Compound, Space group, Theory, Remark, Enthalpy of mixing ΔH_mix from the Cmmm end members WPt5 and MnPt5 [meV per atom]
MnWPt10, C2/m, vdW-DF-cx, not the ground state; doubtful: it includes the strain energy of another functional's geometry, -13.45